DFT results

Measurements on TiP (hexagonal, P63/mmc) find a density of 4.08 g/cm³ (298 K). According to DFT (LDA), hexagonal TiP (P63/mmc) has a calculated density of 4.352 g/cc, an average nearest-neighbor distance of 2.470 Å, a cell parameter a of 3.425 Å, a length of lattice vector c of 5.924 Å and an average of the 6 shortest interatomic distances from the Ti site of 2.470 Å. According to HSEsol, a two-dimensional crystal of SnTiS4 (ε_biax = +4.8% in plane) has a calculated smallest direct gap of 1.353 eV. According to MACE-MPA-0 (machine-learned potential), rhombohedral AgCo3Ti2 (R-3m) has a single-crystal elastic constant C44 of 46.46 GPa, a Poisson's ratio (Voigt–Reuss–Hill average) of 0.349, a speed of sound (longitudinal, polycrystalline) of 5.434 km s⁻¹, a polycrystalline transverse sound velocity of 2.617 km s⁻¹ and a θD from the mean sound velocity of 363.5 K. According to PET-OMat-S (machine-learned potential), trigonal NbTa2N3 (P3m1) has a V/N of 13.3 Å^3/atom. According to Tersoff (force field), SiC (P63mc) (+0.5% biaxial strain in the (0001) plane) has an energy difference ΔE with respect to the unstrained lattice of 0.948 meV atom⁻¹ and an average in-plane stress (σxx + σyy)/2 (tensile > 0) of 2.909 GPa. At the PET-MAD-S 1.6 (machine-learned potential) level, cubic Hf2SiN4 (Fd-3m) ((111) plane strained biaxially by +2%) shows a V/N of 11.7 Å^3/atom. According to PBE+U, monoclinic Cr2InSbO8 (C2/c) has an enthalpy of formation of -1.79 eV per atom. At the DFT (PBEsol) level, hexagonal TlZnLa (P63/mmc) shows a calculated band gap of 0.00 eV.